DFT results

Calculations on Ba₂SrCaO₄ in P4/mmm with rigid-ion Morse (force field) yield a θ_D from the mean sound velocity of 327.0 K.
Calculations on In substituting for Sn in YRh2Sn in I4/mmm (1 in 8) with r2SCAN+SOC yield a D(E) averaged from about 0.4 eV below to about 0.4 eV above E_F of 0.402 states/eV per atom.
With PBEsol+DMFT, we obtain for neutral antisite Ti on the Ta sublattice in Ti₂Ta₂Co in I4/mmm (25-atom host supercell) a largest persistent d-electron local moment in the paramagnet of 0.275 μ_B and a largest instantaneous d-shell magnetic moment of 1.640 μ_B.
Calculations on a neutral B interstitial in Co2AuSe4 in I41/amd (28-atom cell) with HSE06 yield a D(E) averaged from about 0.4 eV below to about 0.4 eV above E_F of 0.185 states/eV per atom.